| formula | symmetry | system | method | remark | ionization potential [eV] |
|---|---|---|---|---|---|
| ordered W0.5Mo0.5STe | - | neutral antisite S on the Te sublattice (STe) (next to 2 Mo and 1 W) in a sheet, calculated in a cell of 36 atoms | r²SCAN | doubtful | 4.52 |
| tetragonal BaAl2S4(100) slab | No. 97 | slab thickness = 15.3 Å | HSEsol+SOC | - | 6.92 |
| monoclinic Sr2ZnPAs(100) slab | No. 11 | slab thickness = 7.0 Å | HSE06 | - | 3.47 |
| monoclinic AgPb2ClBr4(100) slab | No. 12 | slab thickness = 17.8 Å | PBEsol | - | 6.26 |
| monoclinic LuNbO4(001) slab | No. 12 | slab thickness = 13.5 Å | HSE06 | - | 8.40 |
| orthorhombic RaSrCdSb2(110) slab | No. 36 | slab thickness = 9.4 Å | PBEsol | - | 3.03 |
| rhombohedral VSe2 | No. 160 | two-dimensional (2D) nanosheet, thickness of 2 layers | HISS | doubtful | 6.61 |
| La3CuO6 | - | (110)-oriented slab, ~10 Å thick, indexed on the ordered crystal's axes, outermost O replaced by S | HSE06 | - | 6.34 |